- FeSi-type AlPd, magnesium dopant on a palladium site (Mg_{Pd}), 1 of 16 replaced: r²SCAN+SOC mean density of states in a window of roughly ±0.4 eV centred on E_F 0.173 states/eV per atom
- Ga3Sc4Si (Pmm2), indium dopant on a silicon site (In_{Si}), 1 of 4 replaced: HSE06 hybrid DFT mean density of states in a window of roughly ±0.4 eV centred on E_F 0.554 states/eV per atom
- RuCoZr2Si2 (C2/m): BEEF-vdW mean density of states in a window of roughly ±0.4 eV centred on E_F 0.584 states/eV per atom
- BiZr2La2Sb (Fmm2): vdW-DF-cx mean density of states in a window of roughly ±0.4 eV centred on E_F 1.123 states/eV per atom
- Hf3Ta4NbC8 (P2/m), Zr substituting for Ta (site 1 of 3), 1 in 8: r²SCAN+SOC mean density of states in a window of roughly ±0.4 eV centred on E_F 0.254 states/eV per atom
- CaFeNiSi2 (I-4m2), neutral Si vacancy, 45-atom cell: DFT (PBEsol) mean density of states in a window of roughly ±0.4 eV centred on E_F 0.635 states/eV per atom, spin polarisation near the Fermi level -5.83 %, net spin magnetic moment per cell 2.686 Bohr magnetons, maximum local spin moment 1.618 Bohr magnetons
- BiCr2WO8 (Cmmm): DFT (PBEsol) mean density of states in a window of roughly ±0.4 eV centred on E_F 0.277 states/eV per atom, spin polarisation near the Fermi level 89.64 %, maximum local spin moment 2.153 Bohr magnetons
- Sn4Au3Sr2Ge (C222): r²SCAN+SOC mean density of states in a window of roughly ±0.4 eV centred on E_F 0.322 states/eV per atom
- fluorite-type In2Au, titanium dopant on a gold site (Ti_{Au}), 1 of 8 replaced: DFT (PBEsol) mean density of states in a window of roughly ±0.4 eV centred on E_F 0.442 states/eV per atom
- PtRh2Mg (P4/mmm), cadmium dopant on a magnesium site (Cd_{Mg}), 1 of 8 replaced: DFT-LDA mean density of states in a window of roughly ±0.4 eV centred on E_F 0.933 states/eV per atom
- La5AuSn2 (Pbam): r²SCAN+SOC mean density of states in a window of roughly ±0.4 eV centred on E_F 0.879 states/eV per atom
- GaAu3Sr2 (Pmm2): rev-vdW-DF2 mean density of states in a window of roughly ±0.4 eV centred on E_F 0.513 states/eV per atom
- Mg8YZn4 (I4/mmm), Li substituting for Mg (14-fold site), 1 in 32: r2SCAN meta-GGA mean density of states in a window of roughly ±0.4 eV centred on E_F 0.325 states/eV per atom
- Co2ZrSi2 (I4/mmm), Ir substituting for Co, 10% Ir: r2SCAN meta-GGA mean density of states in a window of roughly ±0.4 eV centred on E_F 0.476 states/eV per atom
- Sn3Si2 (Imma), neutral tin-on-silicon antisite (Sn_{Si}) (site 1 of 2), 30 atoms per supercell: r2SCAN meta-GGA mean density of states in a window of roughly ±0.4 eV centred on E_F 0.074 states/eV per atom
- Hf3Ge2 (P4/mbm), magnesium dopant on a germanium site (Mg_{Ge}), 1 of 12 replaced: r2SCAN meta-GGA mean density of states in a window of roughly ±0.4 eV centred on E_F 0.638 states/eV per atom
- Ag12Cu2Zn (Immm): DFT (PBEsol) mean density of states in a window of roughly ±0.4 eV centred on E_F 0.274 states/eV per atom, highest zone-center phonon frequency of the computed cell 182.7 cm^-1, E_mix (ref. CuAg4 and ZnAg4, both Immm) -3.575 meV/atom
- Ti12C3ON2 (Cmm2): DFT (PBEsol) mean density of states in a window of roughly ±0.4 eV centred on E_F 0.556 states/eV per atom, Voigt–Reuss–Hill shear modulus 124.2 GPa, polycrystalline Young's modulus (Hill) 310.1 GPa, highest zone-center phonon frequency of the computed cell 703.1 cm^-1, Poisson's ratio ν_H in the Hill approximation 0.248, isotropic aggregate V_P 8.728 km/s
- HfSc3Mg2 (P4/mmm), neutral scandium interstitial (Sc_{i}), 24 atoms per supercell: DFT (PBEsol) mean density of states in a window of roughly ±0.4 eV centred on E_F 1.118 states/eV per atom
- Zr5Te4 (I4/m), nitrogen dopant on a tellurium site (N_{Te}), 1 of 12 replaced: DFT (PBEsol) mean density of states in a window of roughly ±0.4 eV centred on E_F 0.648 states/eV per atom
- Cd2AgCe (Fm-3m), neutral missing cerium atom (v_{Ce}), 32 atoms per supercell: DFT (PBEsol) mean density of states in a window of roughly ±0.4 eV centred on E_F 2.290 states/eV per atom, spin polarisation near the Fermi level 54.39 %, net spin magnetic moment per cell 5.214 Bohr magnetons, maximum local spin moment 0.714 Bohr magnetons
- Pd8In (I4/mmm): DFT (PBEsol) mean density of states in a window of roughly ±0.4 eV centred on E_F 1.119 states/eV per atom, Voigt–Reuss–Hill shear modulus 55.23 GPa, polycrystalline Young's modulus (Hill) 151.2 GPa, elastic constant C11 286.4 GPa, elastic constant C12 116.5 GPa, elastic constant C13 171.1 GPa
- AgCr2Se4 (I41/amd): OFR2 mean density of states in a window of roughly ±0.4 eV centred on E_F 0.377 states/eV per atom, spin polarisation near the Fermi level 54.24 %, maximum local spin moment 2.915 Bohr magnetons
- W3NbTa2 (C2/m): r2SCAN meta-GGA mean density of states in a window of roughly ±0.4 eV centred on E_F 0.711 states/eV per atom